DFT results

r²SCAN run on orthorhombic CaAgCuCl4 (Pnma) finished: calculated density = 3.42 g/cm^3, ΔE vs. competing phases = 45 meV per atom, cohesion energy = 3.49 eV per atom
r²SCAN+rVV10 run on hexagonal Cr2GeTe3 (P-6m2) finished: calculated density = 6.31 g/cm^3, ΔE vs. competing phases = 208 meV per atom, cohesion energy = 3.35 eV per atom, N(EF) = 0.34 per eV per atom
r²SCAN+rVV10 run on orthorhombic Y2Zn2Se5 (Pmn21) finished: calculated density = 5.02 g/cm^3, ΔE vs. competing phases = 45 meV per atom, cohesion energy = 4.38 eV per atom
r²SCAN+rVV10 run on orthorhombic NiCuAuSe (Cmmm) finished: calculated density = 10.40 g/cm^3, ΔE vs. competing phases = 210 meV per atom, cohesion energy = 3.89 eV per atom, N(EF) = 0.19 per eV per atom
r²SCAN+rVV10 run on triclinic Al2HfTe5 (P-1) finished: calculated density = 5.31 g/cm^3, ΔE vs. competing phases = 37 meV per atom, cohesion energy = 4.00 eV per atom, N(EF) = 0.13 per eV per atom
r²SCAN run on triclinic K2Nb4O11 (P-1) finished: calculated density = 4.88 g/cm^3, ΔE vs. competing phases = 31 meV per atom, cohesion energy = 6.25 eV per atom
r²SCAN+U run on Ni2ScNbO6 (P-1) finished: calculated density = 5.37 g/cm^3, ΔE vs. competing phases = 37 meV per atom
r²SCAN run on tetragonal NiPt5Sb (P4/mmm) finished: calculated density = 16.62 g/cm^3, ΔE vs. competing phases = 27 meV per atom, cohesion energy = 5.27 eV per atom, N(EF) = 0.60 per eV per atom
r²SCAN+rVV10 run on TiAuP (Pnma) finished: calculated density = 9.46 g/cm^3, ΔE vs. competing phases = 310 meV per atom, cohesion energy = 4.67 eV per atom, N(EF) = 0.20 per eV per atom
r²SCAN run on orthorhombic ordered Zr0.25Ti0.75N (Cmmm) finished: calculated density = 5.94 g/cm^3, ΔE vs. competing phases = 53 meV per atom, cohesion energy = 6.75 eV per atom, N(EF) = 0.42 per eV per atom
r²SCAN+rVV10 run on SnWO5 (P-1) finished: calculated density = 7.49 g/cm^3
r²SCAN run on tetragonal BaNiAlSi2 (P4/nmm) finished: calculated density = 4.57 g/cm^3, ΔE vs. competing phases = 154 meV per atom, cohesion energy = 4.32 eV per atom, N(EF) = 0.30 per eV per atom
r²SCAN run on RbNaCoMnSe3 (P21/m) finished: calculated density = 3.81 g/cm^3, ΔE vs. competing phases = 47 meV per atom, cohesion energy = 3.43 eV per atom
r²SCAN+rVV10 run on TaSbO5 (P-1), no spin finished: calculated density = 7.79 g/cm^3, cohesion energy = 5.96 eV per atom
r²SCAN run on tetragonal KAlBi (P4/nmm) finished: calculated density = 4.39 g/cm^3, ΔE vs. competing phases = 154 meV per atom, cohesion energy = 2.45 eV per atom, N(EF) = 0.25 per eV per atom
GGA-PBEsol run on tetragonal HfNb4N3 (I4/mmm) finished: calculated density = 9.72 g/cm^3, ΔE vs. competing phases = 132 meV per atom, N(EF) = 0.43 per eV per atom